Calculated properties

## Hf$_{2}$Pd$_{3}$Ag (space group #99)
rMS-RPBEl results
near-Fermi-level density of states (DOS, window half-width ≈ 0.2 eV): 0.360 states/eV per atom

## SrTi$_{2}$HfO$_{6}$ (space group #123), at 2 gigapascals
DFT-PBEsol results
near-Fermi-level density of states (DOS, window half-width ≈ 0.2 eV): 0.451 states/eV per atom